Computed values

When diffusion of the Ir vacancy along the Σ5 (310)[001] symmetric tilt grain boundary in CsCl-type IrAl is calculated with RPBE (remark: not checked against measurements), the migration barrier in the easiest direction minus the bulk's, plus the segregation energy is -1.11 eV.